PdPt₉Al₆ in Cm, middle impurity pair / HSE / density of states within about 0.4 eV of the Fermi energy: 0.235 states/eV per atom
TaNiSi in Pnma, Ni_Ta (q = 0) defect, 24 atoms/cell / HISS / density of states within about 0.4 eV of the Fermi energy: 0.324 states/eV per atom
Co₂Pt₃Ni in P3̄, Co_Ni (q = 0) defect, 36 atoms/cell / HSEsol (remark: doubtful: the cells may be in different spin or electronic states, so their differences needn't come from the stated change) / density of states within about 0.4 eV of the Fermi energy: 0.330 states/eV per atom / spin polarization P close to the Fermi level: -13.90 % / net magnetic moment of the simulation cell (spin only): 38.89 μB / maximum spin magnetic moment on a single atom: 2.304 μB
Ca2Zn3 in Immm / r²SCAN / density of states within about 0.4 eV of the Fermi energy: 0.522 states/eV per atom
LaNbSi₃ in P6₃/mmc, Sr_La defect, site fraction 1/6 / BEEF-vdW / density of states within about 0.4 eV of the Fermi energy: 0.431 states/eV per atom
CrCoP in Pnma / AM05 / density of states within about 0.4 eV of the Fermi energy: 1.054 states/eV per atom / spin polarization P close to the Fermi level: 20.73 % / maximum spin magnetic moment on a single atom: 1.165 μB
Sc₂Cu₂Bi in P4/mbm, Nᵢ (q = 0) defect, 30 atoms/cell / LDA / density of states within about 0.4 eV of the Fermi energy: 0.536 states/eV per atom
La₂Au₃Zn₆ in P31m, La_Zn (q = 0) defect (8-fold site), 33 atoms/cell / HSE / density of states within about 0.4 eV of the Fermi energy: 0.457 states/eV per atom
HfZr2Ti5N4 in Pmm2, Nb substituting for Ti (site 4 of 4), 1 in 15 / HSE / density of states within about 0.4 eV of the Fermi energy: 0.359 states/eV per atom
La₁₂InSn₃ in P4/mmm, As_Sn defect (site 1 of 2), site fraction 1/6 / r²SCAN+rVV10 / density of states within about 0.4 eV of the Fermi energy: 1.126 states/eV per atom
Pt₂AuCu in P6₃/mmc / GGA-PBEsol / density of states within about 0.4 eV of the Fermi energy: 0.637 states/eV per atom
ScTaGa in P4/nmm, Si substituting for Ga, 1 in 8 / GGA-PBEsol / density of states within about 0.4 eV of the Fermi energy: 0.716 states/eV per atom
ScGaAl in P-6m2 / r²SCAN / density of states within about 0.4 eV of the Fermi energy: 0.343 states/eV per atom
Pt₇Ag₅ in P2/m / TM / density of states within about 0.4 eV of the Fermi energy: 0.845 states/eV per atom
MoAl4 in Cm, Cu substituting for Mo (10-fold site), 1 in 6 / HSEsol / density of states within about 0.4 eV of the Fermi energy: 0.224 states/eV per atom
Hf₂TiMo₃N₆ in P1, V_Hf (q = 0) defect (site 2 of 2), 36 atoms/cell / GGA-PBEsol / density of states within about 0.4 eV of the Fermi energy: 0.368 states/eV per atom